DFT results

a collision-limit estimate on ωB97M(2)//PBE0-D3(BJ) gives the gas-phase reaction AsCl2(OH) → AsCl2 + OH (remark: not checked against measurements) a log10 of an upper bound on the high-pressure rate constant in s⁻¹ (200 °C) of -21.9, a log10 of an upper bound on the high-pressure rate constant in s⁻¹ (300 °C) of -15.0 and a log10 of an upper bound on the high-pressure rate constant in s⁻¹ (400 °C) of -10.1. a collision-limit estimate on ωB97M(2)//PBE0-D3(BJ) gives the gas-phase reaction RhCp(cod) → Rh(cod) + Cp (cod: 1,5-cyclooctadiene) (remark: not checked against measurements; far from the other functionals) a log10 of an upper bound on the high-pressure rate constant in s⁻¹ (200 °C) of -27.5, a log10 of an upper bound on the high-pressure rate constant in s⁻¹ (300 °C) of -19.1 and a log10 of an upper bound on the high-pressure rate constant in s⁻¹ (400 °C) of -13.2. a collision-limit estimate on CCSD(T)//PBE0-D3(BJ) gives the gas-phase reaction SiF3(OH) → SiF3 + OH (remark: not checked against measurements) a log10 of an upper bound on the high-pressure rate constant in s⁻¹ (200 °C) of -46.5, a log10 of an upper bound on the high-pressure rate constant in s⁻¹ (300 °C) of -35.3 and a log10 of an upper bound on the high-pressure rate constant in s⁻¹ (400 °C) of -27.4. a collision-limit estimate on ωB97M-V//PBE0-D3(BJ) predicts that the gas-phase reaction Sr(dmp)2 → Sr(dmp) + dmp (dmp: 3-dimethylaminopropyl) (remark: not checked against measurements) has a log10 of an upper bound on the high-pressure rate constant in s⁻¹ (200 °C) of -7.6, a log10 of an upper bound on the high-pressure rate constant in s⁻¹ (300 °C) of -2.6 and a log10 of an upper bound on the high-pressure rate constant in s⁻¹ (400 °C) of 0.9. a collision-limit estimate on ωB97M-V//PBE0-D3(BJ) gives the gas-phase reaction [La(vinyl)3]2 → 2 La(vinyl)3 (remark: not checked against measurements) a log10 of an upper bound on the high-pressure rate constant in s⁻¹ (200 °C) of -1.1, a log10 of an upper bound on the high-pressure rate constant in s⁻¹ (300 °C) of 2.6 and a log10 of an upper bound on the high-pressure rate constant in s⁻¹ (400 °C) of 5.1. a collision-limit estimate on CCSD(T)//PBE0-D3(BJ) predicts that the gas-phase reaction CrO2 → CrO + O (remark: not checked against measurements; a large T1 diagnostic) has a log10 of an upper bound on the high-pressure rate constant in s⁻¹ (200 °C) of -40.7, a log10 of an upper bound on the high-pressure rate constant in s⁻¹ (300 °C) of -30.6 and a log10 of an upper bound on the high-pressure rate constant in s⁻¹ (400 °C) of -23.6. a collision-limit estimate on ωB97M-V//PBE0-D3(BJ) gives the gas-phase reaction ZrCpI3 → ZrCpI2 + I (remark: not checked against measurements) a log10 of an upper bound on the high-pressure rate constant in s⁻¹ (200 °C) of -15.8, a log10 of an upper bound on the high-pressure rate constant in s⁻¹ (300 °C) of -10.1 and a log10 of an upper bound on the high-pressure rate constant in s⁻¹ (400 °C) of -6.1. a collision-limit estimate on ωB97M(2)//PBE0-D3(BJ) gives the gas-phase reaction Zr(SiMe3)(NMe2)3 → Zr(NMe2)3 + SiMe3 (remark: not checked against measurements) a log10 of an upper bound on the high-pressure rate constant in s⁻¹ (200 °C) of -9.9, a log10 of an upper bound on the high-pressure rate constant in s⁻¹ (300 °C) of -4.7 and a log10 of an upper bound on the high-pressure rate constant in s⁻¹ (400 °C) of -1.1.